First-principles data

Within r²SCAN+rVV10, the etch step (*O)2Si(OH)2 + COF2(g) → (*O)2SiF(OH) + COF(OH)(g) (COF2 replacing OH) on hydroxylated α-quartz SiO<sub>2</sub>(0001) surface with a geminal silanol density of 9.7 OH/nm² (1.44 nm² cell) (remark: not checked against measurements) is found to have an adsorption energy before reaction (negative if bound) of -0.35 eV, a reaction energy (from the separated reactants to the separated products) of -0.49 eV, a reaction energy (from the separated reactants to the adsorbed products, before desorption) of -1.30 eV and a desorption energy of the gaseous product of 0.81 eV.